DFT results

Compound; Symmetry; Method; Hole conductivity effective mass (directional harmonic mean) [m₀]
PAsO4; Pnma; rev-vdW-DF2; 4.143
W2MoS3Se3; Cm; PBE+D3(BJ); 0.755